Computed values

Task: estimate the rigid-ion Morse (force field) result for the (100) surface of ZrGeO4 (space group I-4m2) (3.9 Å film).
Answer: specific surface energy 1.71 J m-2

Task: estimate the GGA-PBEsol result for the (001) surface of rock-salt SnSe (space group Fm-3m) (14.9 Å film).
Answer: specific surface energy 0.25 J m-2